DFT results

Task: estimate the r²SCAN+rVV10 result for the reaction O-[C3H9Si]* + HfCl4 → O-HfCl3* + [C3H9Si]Cl at a full inhibitor layer of (dimethylamino)trimethylsilane (bound by SiMe3(NMe2) + H* → SiC3H9* + C2H7N; 2.8 per nm²) on Co native oxide surface model: wurtzite CoO(0001), 5.7 OH/nm², all bridging (1.40 nm² cell).
Answer: TS bond length of the reacting Si–Cl pair 3.02 Å, TS bond length of the reacting Hf–O pair 1.92 Å, TS bond length of the reacting Si–O pair 2.30 Å and TS bond length of the reacting Hf–Cl pair 2.42 Å

Q: What does r²SCAN+rVV10 give for the reaction O-[C3H9Si]* + MoCl5 → O-MoCl4* + [C3H9Si]Cl at a full inhibitor layer of (dimethylamino)trimethylsilane (bound by SiMe3(NMe2) + H* → SiC3H9* + C2H7N; 2.7 per nm²), less one molecule per cell, on a-MoO<sub>3</sub> with 4.1 OH/nm² (Mo native oxide model) (1.46 nm² cell) (remark: may be too low, as electrons probably enter the slab's coarsely sampled conduction band; one patch of a glass that a learned potential made)?
A: The TS bond length of the reacting Si–Cl pair is 2.47 Å, the TS bond length of the reacting Mo–O pair is 2.11 Å, the TS bond length of the reacting Si–O pair is 2.34 Å and the TS bond length of the reacting Mo–Cl pair is 2.40 Å.

Task: estimate the r²SCAN+rVV10 result for the reaction O-[C3H9Si]* + HfCpCl3 → O-Hf(C5H5)Cl2* + [C3H9Si]Cl (HfCpCl3 = trichloro(cyclopentadienyl)hafnium) at a full inhibitor layer of (dimethylamino)trimethylsilane (bound by SiMe3(NMe2) + H* → SiC3H9* + C2H7N; 2.5 per nm²) on OH-terminated amorphous HfO<sub>2</sub> (6.7 OH nm⁻²) (1.19 nm² cell) (remark: one patch of a glass that a learned potential made).
Answer: TS bond length of the reacting Si–Cl pair 2.37 Å, TS bond length of the reacting Hf–O pair 2.05 Å, TS bond length of the reacting Si–O pair 2.04 Å and TS bond length of the reacting Hf–Cl pair 2.59 Å

Q: What does r²SCAN+rVV10 give for the reaction O-[C5H10F3Si]* + MoCl5 → O-MoCl4* + [C5H10F3Si]Cl at a full inhibitor layer of (dimethylamino)dimethyl(3,3,3-trifluoropropyl)silane (bound by SiMe2(C2H4CF3)(NMe2) + H* → SiC5H10F3* + C2H7N; 2.1 per nm²) on OH-terminated amorphous SiO<sub>2</sub> (4.1 OH nm⁻²) (1.45 nm² cell) (remark: one patch of a glass that a learned potential made; the slab has a lower form)?
A: The TS bond length of the reacting Si–Cl pair is 2.50 Å, the TS bond length of the reacting Mo–O pair is 2.24 Å, the TS bond length of the reacting Si–O pair is 2.01 Å and the TS bond length of the reacting Mo–Cl pair is 2.37 Å.